Simulation summary

Al₃Cu₂Ni (P4/mmm); r2SCAN meta-GGA; density: 5.929 g/cc; mean nearest-neighbor separation: 2.516 Å; lattice parameter a: 2.949 Å; unit cell dimension c: 8.592 Å; mean bond length between the Cu site and its 14 nearest neighbours: 2.711 Å
Al₄CoNi (P3m1); PBEsol+SOC; net magnetization: 0.1 Bohr magnetons per atom